r²SCAN+rVV10 run on CeSc2I6 (C2/m) finished: sizes of spin moments (with spin-orbit coupling, Ce) = 1.48 μB, sizes of spin moments (with spin-orbit coupling, Sc) = 0.56 μB
r²SCAN run on Ni6CuSn (P-6m2) finished: sizes of spin moments (with spin-orbit coupling, Ni) = 0.48 μB, net spin moment (with spin-orbit coupling) = 2.60 μB per formula unit